r²SCAN gives the P_Si–B_Si center in β-trisilicon tetranitride (charge 0, atom: N with 1 P at 1.63 Å, 1 Si at 1.76 Å and 1 B at 1.77 Å, 1.6 Å from the defect) a net Bader charge on N in the ground state of -2.14 e and a Δq_Bader(N) relative to the pristine bulk of 0.17 e.

r2SCAN on r2SCAN+rVV10 geometries gives an N atom (bonded to 2 H and C, and to Si of the surface) of intact adsorbed BuNH2 on dried amorphous SiO2 substrate with exposed, strained silicon sites and 1.4 × 10¹⁴ free OH groups per cm² (areal coverage of 0.69 per square nanometer) (remark: one small patch, and a learned potential made the glass; the surface is metastable, as it has a lower form) a N Bader charge (ground state) of -1.37 e, an atoms-in-molecules (AIM) charge on N with the core vacancy present and its charge counted of -1.30 e and a Bader electron gain ΔN of the adsorbate in response to core ionization (overestimates the transferred charge) of 0.14.

r²SCAN gives the H_i–Ga_Al center in aluminium nitride (charge +1, atom: N with 1 H at 1.01 Å, 2 Al at 1.89 Å and 1 Ga at 1.95 Å, 1.0 Å from the defect) a net Bader charge on N in the ground state of -1.78 e and a Δq_Bader(N) relative to the pristine bulk of 0.63 e.

r2SCAN on r2SCAN+rVV10 geometries predicts that a surface N atom (bonded to H and 3 Ga; donating an H bond to N; 1.8 Å below the surface's top heavy atom; one of 6 alike) of GaN(10-10) with one NH2 adsorbed at each top-layer Ga site and one H at each top-layer N site has a N Bader charge (ground state) of -1.51 e and an atoms-in-molecules (AIM) charge on N with the core vacancy present and its charge counted of -1.32 e.